{"formula": "a single Cu adatom on Mo(110) with Pd in a quarter of its top layer", "xc": "r2SCAN+rVV10", "remark": "the added element's arrangement is assumed", "distance to the nearest Pd atom (at the easiest hop's saddle) [Å]": 2.43, "height above the clean surface's outermost atom (at the easiest hop's saddle) [Å]": 1.86, "Bader charge (at the easiest hop's saddle) [e]": -0.09, "magnitude of its Hirshfeld spin moment (at the easiest hop's saddle) [μB]": 0.00}
{"formula": "cyclo[CH2CH2CH2CHCH] adsorbed on Al-terminated Al3Ta(110)", "xc": "detailed balance with unit sticking on rev-vdW-DF2", "remark": "this method missed its lab check on binding energies", "log10 of the desorption rate constant in s⁻¹ (200 °C)": 11.4, "log10 of the desorption rate constant in s⁻¹ (300 °C)": 12.5, "log10 of the desorption rate constant in s⁻¹ (400 °C)": 13.2}
{"formula": "a-SiO₂ (4.1 OH/nm²)", "case": "reaction Ru(tmm)(CO)3 → Ru(tmm)(CO)2* + CO (Ru(tmm)(CO)3 = tricarbonyl(trimethylenemethane)ruthenium) at a full inhibitor layer of butyltrihydroxysilane (bound by Si(nBu)(OH)3 + H* → SiC4H11O2* + H2O; 2.8 per nm²), 1.45 nm² slab cell, gas phase at 10 Pa", "xc": "transition-state theory on r2SCAN+rVV10", "remark": "not checked against measurements; from a constrained structure, not a true saddle; one patch of a glass that a learned potential made; the slab has a lower form; with estimated vibrations", "log10 of the prefactor of the reaction from the adsorbed state in s⁻¹ (250 °C)": 11.9, "log10 of the rate constant of the reaction from the adsorbed state in s⁻¹ (250 °C)": -18.9}
{"formula": "gaseous InHMe2⁺", "case": "doublet, cation of: hydridodimethylindium", "xc": "ωB97X-D3(BJ)", "lowest Hirshfeld spin population on one methyl ligand": 0.05, "highest Hirshfeld spin population on one methyl ligand": 0.77}
{"formula": "the reaction Ir(CH2CHCCH2)* → Ir* + CH2CHCCH2* on Ir(211)", "xc": "rev-vdW-DF2", "remark": "this method missed its lab check; the saddle is mainly another motion than the bond's breaking", "activation barrier from the adsorbed reactant [eV]": 0.99}
{"formula": "a Si dangling bond (backed by two O and one Si) near the interface of SiO2 on Si(110)", "case": "1.4 Å into the amorphous SiO2 from interface 1, total charge +1, reaction: Si-H + H on an anion → bare Si + H2", "xc": "r2SCAN + harmonic transition-state theory", "remark": "one path at one site in one model; only H's modes are counted; no tunnelling; the same calculation in HSE06 missed its lab check", "kinetic isotope effect on the forward rate, hydrogen over deuterium (at 125 °C)": 3.9, "kinetic isotope effect on the forward rate, hydrogen over deuterium (at 400 °C)": 2.4, "kinetic isotope effect on the reverse rate, hydrogen over deuterium (at 125 °C)": 2.0, "kinetic isotope effect on the reverse rate, hydrogen over deuterium (at 400 °C)": 1.9}
{"formula": "non-crystalline In-Ga oxide of metal composition In:Ga = 1:1", "case": "O atom (neighbours Ga at 1.87 Å (which has 4 O), Ga at 1.88 Å (4 O), Ga at 1.91 Å (3 O); 3.16 Å from the defect) at an O vacancy (charge 0; the missing O was bonded to 2 In and 1 Ga; nearest metals Ga at 1.5 Å, In at 1.7 Å, In at 2.7 Å, Ga at 3.1 Å and Ga at 3.2 Å), 1 eV smearing, energy calibration from the experimental ZnO peak position", "xc": "LAK with a full core hole on r2SCAN geometries", "remark": "such values missed their lab check; a learned potential made the glass", "onset of the O K-edge absorption (where the cross-section reaches 0.25 Mb) [eV]": 532.83, "centroid of the O K-edge absorption (over 528 to 548 eV) [eV]": 538.88, "peak energy of the O K-edge absorption (1st of 3 peaks) [eV]": 535.3, "peak energy of the O K-edge absorption (2nd of 3 peaks) [eV]": 540.4, "peak energy of the O K-edge absorption (3rd of 3 peaks) [eV]": 544.4}
{"formula": "SiO₂ layer on Si₀.₇₅Ge₀.₂₅(001) strained to match silicon in-plane", "case": "Si dangling bond (backed by two Si and one Ge, a centre of the Pb family) near the interface, 0.9 Å into the Si0.75Ge0.25 from interface 1, total charge 0, reaction: Si-Cl + H2O → Si-OH + HCl", "xc": "RPBE + transition-state theory with a kT/h prefactor", "remark": "one path at one site in one model; not checked against measurements", "log10 of the zero-point-corrected forward rate per second (at 125 °C)": 5.3, "log10 of the zero-point-corrected forward rate per second (at 400 °C)": 8.7, "log10 of the zero-point-corrected reverse rate per second (at 125 °C)": 10.4, "log10 of the zero-point-corrected reverse rate per second (at 400 °C)": 11.6}